First-principles data

crystal  space group  theory  average distance from the Tl site to its 4 nearest neighbors [Å]
monoclinic TlHgCuTe3  Cm, monoclinic  r²SCAN  2.907